We ran MGGAC on TaMnIr2 intermetallic in Pmmm (at p = 2 GPa) (remark: not the ground state; doubtful: the run may have ended in a false, metastable or unconverged electronic or spin state) and found that its net magnetization is 0.04 μB/atom.

We ran r2SCAN on MnPd3Ag4 intermetallic in Immm and found that its net magnetization is 0.59 μB/atom.

When zirconium tungsten cobalt silicide (ZrWCoSi2) in I-4m2 is calculated with r2SCAN, the net magnetization is 0.41 μB/atom.

We ran PBEsol on MnNi5Cu2 intermetallic in I4/mmm (at p = 12 GPa) and found that its net magnetization is 0.54 μB/atom.

We ran r2SCAN on rubidium cobalt chromium fluoride (RbCoCrF6) in P312 and found that its net magnetization is 0.67 μB/atom.

We ran rMS-RPBEl on V6IrCo intermetallic in I4/mmm and found that its net magnetization is 0.16 μB/atom.

When V2MoSe2Te4 in P3m1 (on the lattice of Nb2MoSe2Te4) is calculated with r2SCAN, the net magnetization is 0.22 μB/atom.

We ran HSE06 on ErMg2La in Fm-3m and found that its net magnetization is 0.80 μB/atom.

We ran PBEsol on Co2AgPd intermetallic in P21/m (using the Co2NiPd cell parameters) and found that its net magnetization is 0.89 μB/atom.

When Co3Ni intermetallic in P-6m2 is calculated with WC, the net magnetization is 1.37 μB/atom.

When Cr4SnS8 in F-43m (spins parallel) is calculated with r²SCAN-L, the net magnetization is 0.92 μB/atom.

We ran PBEsol on Co2Pd6Ni in Fmmm (+1.5% biaxial strain in the (001) plane) and found that its net magnetization is 0.75 μB/atom.